DFT results

RPBE run on (10-14)-oriented hexagonal NiErSb surface in P63/mmc finished: adsorption energy of intact N2 (RPBE) = -0.42 eV
RPBE run on (010)-oriented orthorhombic LaCaGe3 surface in Cmcm finished: adsorption energy of intact N2 (RPBE) = -0.15 eV
RPBE run on (101)-oriented tetragonal InCu2Hf2 surface in P42/mnm finished: adsorption energy of intact N2 (RPBE) = -1.05 eV
RPBE run on (0001)-oriented rhombohedral Rh3Ca2Si surface in R-3m finished: adsorption energy of intact N2 (RPBE) = -0.36 eV